Simulation summary

PBE gives a (100)-oriented surface of lakargiite (CaZrO₃) (5.8 Å film) an ionization energy of 5.57 eV.